First-principles data

PBE run on GeSiW in I4mm, no. 107, (100) surface, 8.1 Å thick layer (remark: doubtful: it includes the strain energy of another functional's geometry) finished: specific surface energy = 2.25 J m⁻²